single Ag self-adatom on Ag(111) under 1.5% biaxial tension by RPBE (remark: the same calculation in r2SCAN+rVV10 missed its lab check on metal adatoms) => energy of adsorption from the free atom (negative for stable adsorption) -1.559 eV
single Mn adatom on 3% biaxially tensile-strained Cu(100) by RPBE (remark: the same calculation in r2SCAN+rVV10 missed its lab check on metal adatoms) => energy of adsorption from the free atom (negative for stable adsorption) -2.214 eV
B_1 on Ta(110) by RPBE (remark: not checked against measurements) => energy of adsorption from the free atom (negative for stable adsorption) -6.166 eV
a single Ag adatom on bare ZrN(100) by rev-vdW-DF2 (remark: the same calculation in r2SCAN+rVV10 missed its lab check on metal adatoms; the program warned about an electronic state) => energy of adsorption from the free atom (negative for stable adsorption) -1.971 eV
a single Ta adatom on bare β-Si3N4(0001) by r2SCAN+rVV10 (remark: this method missed its lab check on metal adatoms; the surface is metastable, as it has a lower form) => energy of adsorption from the free atom (negative for stable adsorption) -8.739 eV
Mo/ML-WS2 (single adatom) at 1.5% biaxial tension by rev-vdW-DF2 (remark: the same calculation in r2SCAN+rVV10 missed its lab check on metal adatoms; the adatom is metastable, as it's lower once it enters or rearranges the surface; functionals disagree on its spin) => energy of adsorption from the free atom (negative for stable adsorption) -1.307 eV